DFT results

With r2SCAN+rVV10, we obtain for Ta₂Ba₃S₇ (I4/mmm, No. 139) a reflectance (450 nm) of 29 %, a reflectance (550 nm) of 22 %, a reflectance (633 nm) of 16 % and a reflectance (650 nm) of 15 %.
With r2SCAN shifted to the HSE06 gap, we obtain for BaNbO2N (P4mm) an onset of direct absorption at 1 per μm of 3.61 eV, a calculated onset above band gap of 0.87 eV, an onset of direct absorption at 10 per μm of 4.54 eV, a direct absorption at 589 nm of 0.00 per μm and an efficiency of an ideal solar cell 0.5 μm thick by direct absorption of 0.6 %.
With HSE, we obtain for C18H28N4O2S2Si (P-1) a calculated least direct gap of 4.01 eV and a calculated band gap with spin-orbit coupling of 3.94 eV.
Calculations on GaCl3 (C2/m) with r2SCAN+rVV10 shifted to the HSE06 gap yield a refractive index at long wavelengths of 1.70, an electronic permittivity of 2.88, a refractive index at 589 nm of 1.72, a birefringence at long wavelengths of 0.074, a birefringence at 589 nm of 0.079 and a Abbe number of 40.
With r²SCAN, we obtain for InRu₅Y₂B₂ (P4/mbm, No. 127) a plasma frequency of 3.51 eV, a rms Fermi velocity of 2.89 ×10⁵ m/s, a resistivity times mean free path of 13.6 ×10⁻¹⁶ Ω m², a lowest plasma frequency of 2.52 eV, a highest plasma frequency of 4.92 eV and a resistivity times mean free path along best axis of 7.88 ×10⁻¹⁶ Ω m².
With r2SCAN shifted to the HSE06 gap, we obtain for Zr₃YF₁₅ (P1̄, No. 2) a refractive index at 589 nm (at 39° from c) of 1.55, a refractive index at 589 nm (at 24° from b) of 1.56 and a refractive index at 589 nm (at 60° from c) of 1.57.
Calculations on Al₂Mg₂La (I4/mmm, No. 139) with r²SCAN yield an elastic constant (C11) of 92.3 GPa, an elastic constant (C12) of 34.8 GPa, an elastic constant (C13) of 34.5 GPa, an elastic constant (C33) of 99.4 GPa, an elastic constant (C44) of 50.6 GPa and an elastic constant (C66) of 46.4 GPa.
Calculations on MnFe₂Sb (Fm3̄m, No. 225) with r²SCAN yield a calculated band gap of 0.00 eV.
Calculations on BiSbO₄ (bismuth antimonate) (P2₁/c, No. 14) with r²SCAN yield an electrons per atom (filled shells, Sb 5p) of 1.1, a band centre from the valence band top (filled shells, Sb 5p) of -5.33 eV, an electrons per atom (filled shells, O 2p) of 5.0 and a band centre from the valence band top (filled shells, O 2p) of -3.10 eV.
With r²SCAN, we obtain for CaSrSiS₄ (P2₁/m, No. 11) an electrons per atom (filled shells, Si 3p) of 2.3, an electrons per atom (filled shells, S 3p) of 5.0 and a band centre from the valence band top (filled shells, S 3p) of -2.05 eV.
With r2SCAN+U, we obtain for Ca2MnTa2O8 (C2/c) a bulk over shear modulus of 2.69, a longitudinal sound speed of 5.28 km/s, a transverse sound speed of 2.63 km/s, a mean sound speed of 2.96 km/s, a Debye temperature of 378 K and a minimum lattice thermal conductivity of 1.1 W/(m K).
With r2SCAN+rVV10, we obtain for RaGdAgSe3 (Cmcm) an electron mass (along a) of 0.48 m_e, an electron mass (along b) of 0.92 m_e and an electron mass (along c) of 1.1 m_e.
With r²SCAN, we obtain for the 193Ir Mössbauer spectrum of In₃IrRh₂Mg₃ (P6̄2m, No. 189) an isomer shift against Ir metal (Ir) of 0.28 mm/s.
With r²SCAN, we obtain for La3TcO7 (Cmcm) a hole mass (along c) of 3.2 m_e, a hole mass (along a) of 6.0 m_e and a hole mass (along b) of 13 m_e.
With r²SCAN, we obtain for Co8Ge2B3 (Pmmn) a largest spin moment within a sphere of 1.66 μB and a best other order less best altermagnet of -17 meV per magnetic atom.
With r²SCAN, we obtain for EuKP₄O₁₂ (P2₁/c, No. 14) an other spins edge below the valence band top of 0.19 eV and an other spins edge above the conduction band bottom of 3.79 eV.
Calculations on Al₂InAu₈ (C2/m, No. 12) with r²SCAN yield a unscreened plasma energy of free electrons of 6.41 eV, a least unscreened plasma energy over polarisations of 5.84 eV, a plasmonic quality −ε1/ε2 at 633 nm of 1.0, a sunlight absorbed by an opaque piece of 25 %, a daylight through a 10 nm film of 25 % and a width of hyperbolic range of 0.00 eV.
Calculations on InAgCuCa (F4̄3m, No. 216) with r²SCAN yield an electrons per atom (filled shells, Cu 3d) of 9.8, a band centre from the Fermi level (filled shells, Cu 3d) of -2.75 eV, an electrons per atom (filled shells, Ag 4d) of 9.8, a band centre from the Fermi level (filled shells, Ag 4d) of -5.20 eV, an electrons per atom (filled shells, In 5s) of 1.5 and a band centre from the Fermi level (filled shells, In 5s) of -5.64 eV.
Calculations on Zn₂NaCs₃Cl₈ (P3̄m1, No. 164) with r2SCAN+rVV10 yield a nearest neighbours (Zn–Cl) of 2.20 Å, a nearest neighbours (Na–Cl) of 2.72 Å and a nearest neighbours (Cs–Cl) of 3.30 Å.
With r²SCAN, we obtain for CaLa4Y2 (R-3m) a magnetic moment of 0.00 μB/atom.
With r2SCAN+U, we obtain for TaFeMg₂O₆ (R3, No. 146) a gap slope with pressure of 6.0 meV/GPa, a calculated gap slope with log volume of -1.07 eV, a calculated least direct gap slope with log volume of -1.29 eV, a log moment slope with log volume of 0.04 and a hydrostatic bulk modulus of 179 GPa.
Calculations on AgBePO4 (I-4) with r²SCAN yield a mean Bader basin volume (Ag) of 19.1 Å³, a mean Bader basin volume (Be) of 1.4 Å³, a mean Bader basin volume (P) of 2.6 Å³ and a mean Bader basin volume (O) of 14.7 Å³.
Calculations on Sn₂PdRhSr (P4/nmm, No. 129) with r²SCAN yield a resistivity times mean free path along worst axis of 35.5 ×10⁻¹⁶ Ω m².
Calculations on Ir₆Bi₄O₁₉ (I23, No. 197) with r²SCAN yield a magnetic moment of 0.06 μB/atom.